| formula | symmetry | case | theory | volume [Å³/atom] |
|---|---|---|---|---|
| hafnium zirconium sulfide (Hf$_{2}$ZrS$_{6}$) | No. 164 | -2.25% (0001) biaxial strain | PBE+D3(BJ) | 20.8 |